{"formula": "second transition state in the aqueous oxidation of the Si-Ge bond of SiH(OH)2-GeH3 (a cluster model of SiGe) by ClO⁻", "case": "3 further explicit waters, etchant at 1 mol/L, multistep oxidation; at this point: Ge-O forms, Si-Ge breaks and O-Cl breaks", "xc": "ωB97M-V/SMD//B3LYP-D4", "Wiberg bond index of the Si–Ge bond to the leaving group": 0.71, "IAO net charge q(Si) of the central atom [e]": 1.34, "IAO charge on the leaving Ge [e]": 0.08}
{"formula": "second transition state in the aqueous oxidation of the Si-Ge bond of Si(GeH3)2(OH)-GeH3 (a cluster model of SiGe) by H2O2 with HCl", "case": "3 further explicit waters, etchant at 1 mol/L, its parts already together, multistep oxidation; at this point: Si-O forms, Ge-O forms, Si-Ge breaks and O-O breaks", "xc": "ωB97M-V/SMD//B3LYP-D4", "remark": "a structure keeps a stray imaginary mode", "Wiberg bond index of the Si–Ge bond to the leaving group": 0.75, "IAO net charge q(Si) of the central atom [e]": 0.68, "IAO charge on the leaving Ge [e]": 0.28, "Wiberg bond order of the Si–O bond being formed": 0.06}
{"formula": "second transition state of Si-Ge bond breaking during aqueous etching of SiGe with HF (modeled by the Si(GeH3)(OH)2-GeH3 cluster)", "case": "2 further explicit waters, etchant at 1 mol/L, associative path; at this point: Si-Ge breaks", "xc": "ωB97M-V/SMD//B3LYP-D4", "Wiberg bond index of the Si–Ge bond to the leaving group": 0.20, "IAO net charge q(Si) of the central atom [e]": 1.52, "IAO charge on the leaving Ge [e]": -0.37}
{"formula": "the second transition state in the aqueous cleavage of the Si-Ge bond of Si(OH)2-Ge on an edge of a ten-atom cage cut from silicon and capped with H, as on a (100) face, with Si elsewhere (a cluster model of SiGe) by F⁻", "case": "3 further explicit waters, etchant at 1 mol/L, associative path; at this point: Si-Ge breaks", "xc": "ωB97M-V/SMD//B3LYP-D4", "Wiberg bond index of the Si–Ge bond to the leaving group": 0.29, "IAO net charge q(Si) of the central atom [e]": 1.51, "IAO charge on the leaving Ge [e]": -0.42}
{"formula": "transition state for acid hydrolysis of the Si-Ge bond of SiH(GeH3)2-GeH3 (a SiGe cluster model) by H3O⁺ in water", "case": "3 further explicit waters, etchant at 1 mol/L, direct path with no adduct; at this point: Si-O forms, Si-Ge breaks and 2 H transfers", "xc": "ωB97M-V/SMD//B3LYP-D4", "Wiberg bond index of the Si–Ge bond to the leaving group": 0.20, "IAO net charge q(Si) of the central atom [e]": 0.61, "IAO charge on the leaving Ge [e]": -0.29, "Wiberg bond order of the Si–O bond being formed": 0.55}